orthorhombic BiCuNi₂O₆ [#65] / HSE06+D3 / calculated minimum direct band gap: 1.29 eV / D_calc: 7.62 g cm⁻³
trigonal ZnScNb₂N₅ [#156], NSP calculation / r2SCAN meta-GGA / cell volume per atom: 12 A^3/atom